1. Si3S4 (C2): r2SCAN+rVV10 volume 21.6 Å³/atom